{"formula": "Ni12Zn3Si", "sg": "Im-3m", "xc": "r²SCAN", "theoretical density [g/cc]": 8.87, "energy relative to the most stable decomposition products [meV atom⁻¹]": 15, "cohesive energy per atom [eV/atom]": 4.25, "total density of states (TDOS) at EF [per eV per atom]": 0.60}
{"formula": "GeSi4C5", "sg": "P21", "xc": "the study of doping limits (r2SCAN+rVV10, against HSE06's band edges)", "p-type doping limit above the VBM [eV]": -0.70, "n-type doping limit below the CBM [eV]": -0.58, "larger of the n-type and p-type doping limits [eV]": -0.58}
{"formula": "Bi4V2O11", "sg": "P21/c", "xc": "r²SCAN", "bulk modulus B0 [GPa]": 49}
{"formula": "Sc5Os4In", "sg": "P4/m", "xc": "r²SCAN", "theoretical density [g/cc]": 10.50, "energy relative to the most stable decomposition products [meV atom⁻¹]": 25, "cohesive energy per atom [eV/atom]": 5.97, "total density of states (TDOS) at EF [per eV per atom]": 0.36}
{"formula": "Zn2Ti5N4", "sg": "P-3m1", "xc": "r²SCAN", "elastic shear modulus [GPa]": 125, "elastic modulus [GPa]": 307}
{"formula": "Li8CdSn4Te3S10", "sg": "C2", "xc": "r²SCAN", "net magnetic moment μ [μB per atom]": 0.00}
{"formula": "Ta9Au2", "sg": "I4/mmm", "xc": "r²SCAN", "cell volume per atom [Å3/atom]": 17.8}
{"formula": "LaNi3Ge3", "sg": "C2/m", "xc": "r²SCAN", "elastic shear modulus [GPa]": 39, "elastic modulus [GPa]": 104}
{"formula": "MnCoNiGa", "sg": "P4_2/mmc", "xc": "r²SCAN", "formation energy from the elements [eV/atom]": -0.35}
{"formula": "HgZn2BeTe4", "sg": "P-42m", "xc": "G0W0 with spin-orbit coupling", "calculated bandgap energy [eV]": 1.72}
{"formula": "Ni3PdB2", "sg": "Fmm2", "case": "(131) surface, NSP calculation", "xc": "r²SCAN", "E_surf [J m⁻²]": 1.89}
{"formula": "NaCa3Dy2Ru6AlSi5", "sg": "P4mm", "xc": "r²SCAN", "cell volume per atom [Å3/atom]": 20.4}